Computed values

GaAl2P3 (P3m1, trigonal), in the unit cell of GaAl2As3; GW (G₀W₀@PBE); computed smallest direct gap: 1.893 eV
Ga2PAs (Pmn2_1, orthorhombic), (001) biaxial strain, ε = -2%; r²SCAN; static permittivity: 12
Pb3Ti2SnO9 (P4mm), -1.5% biaxial strain in the (001) plane; PBE (remark: doubtful: it includes the strain energy of another functional's geometry); energy relative to the unstrained cell: -8.698 meV/atom
In2BAs3 (Imm2); PBEsol; density: 5.738 g/cm³; mean distance to the nearest neighbour: 2.272 Å; lattice constant a: 3.911 Å; lattice constant b: 11.90 Å; lattice constant c: 5.784 Å; mean distance from the B site to its 4 nearest neighbours: 2.156 Å
W2ZrS6 (P3m1), -1.5% biaxial strain in the (0001) plane; PBE+D3(BJ); energy relative to the unstrained cell: 7.043 meV/atom; mean in-plane stress, positive in tension: -4.081 GPa
FePtNi2 (P2/m, monoclinic), (010) biaxial strain, ε = +0.75%; EAM (force field); volume: 12 Å³/atom
Ti2NbVO8 (Cm, monoclinic), (001) biaxial strain, ε = -1%; PBEsol; net moment: 0.2 μB/atom
ScGeSbTe4 (I-4m2, tetragonal); RPBE; energy of formation: -0.4 eV/atom
Cd3HgTe4 (P3m1, trigonal), (0001) biaxial strain, ε = +1%; Stillinger-Weber (force field); energy relative to the unstrained cell: 1.631 meV/atom; mean in-plane stress, positive in tension: 0.765 GPa
Ag2InSn (Cmmm), +2% biaxial strain in the (010) plane; r²SCAN; mean Fermi velocity: 11.43 10⁵ m/s; energy relative to the unstrained cell: 5.240 meV/atom; mean in-plane stress, positive in tension: 1.902 GPa
WSeTe, atomically thin sheet, biaxial strain ε∥ = +0.5%; HSE06; computed smallest direct gap: 1.913 eV
Ge2Si3 (C2/m, monoclinic), (001) biaxial strain, ε = -2.4%; PBEsol; computed band gap: 0.0 eV
HfSnS4 (Imma), -1.5% biaxial strain in the (010) plane; PBE; lattice constant a: 7.225 Å; lattice constant b: 7.502 Å; lattice constant c: 10.47 Å; density: 4.980 g/cm³; mean distance to the nearest neighbour: 2.567 Å; shortest distance from Sn to its first shell of neighbours: 2.589 Å
MoZrN2 (P-6m2); PBEsol; volume: 11 Å³/atom
NdZnSbO (P4/nmm, tetragonal); LDA; density of states within about 0.2 eV of the Fermi level: 2.646 states/eV per atom; spin polarisation near the Fermi level: 95.79 %; largest spin moment on one atom: 2.954 μB
Cd3ZnSe4 (P3m1, trigonal); PBE+D3(BJ); mean electron mass: 0.07 m_e